First-principles data

crystal  space group  system  method  calculated band gap [eV]
tetragonal Zn4Sc3  I4/mmm  -  GGA-PBEsol  0.00
tetragonal Mo2Ba2NO5  P4/mmm  -  r²SCAN  0.00
hexagonal GaAu2Zn  P63/mmc  -  HSE  0.00
monoclinic C6H4BrNO  P21/c  under 6 GPa  MGGAC  2.96
orthorhombic ZnCdCa2Se4  Amm2  -  r²SCAN50  4.91
tetragonal ZnPt6Mn  P4/mmm  -  rMGGAC  0.00
tetragonal AuPd5Sb  P4/mmm  -  MS-PBEl  0.00
GaB2As3  P63mc  -  HSE  0.59
CrTi2HfN4  Cmmm  +0.5% uniaxial strain along [010]  GGA-PBEsol  0.00
cubic Mn4WCr3Mo4Si4  P-43m  -  r²SCAN  0.00
orthorhombic Co6Hf3B3Si2Ge  Fmm2  under biaxial strain of -1.5% in the (001) plane  r²SCAN  0.00
rhombohedral WTa2B6  R-3m  -  MS-PBEl  0.00